Q: What does r2SCAN give for ZrO2 (P4/nbm)?
A: The electron effective mass is 1.40 electron masses.